First-principles data

Ti2Cu3Al (Cmmm), (100) slab, 8.3 Å film; EAM (force field); surface energy: 1.43 J/m2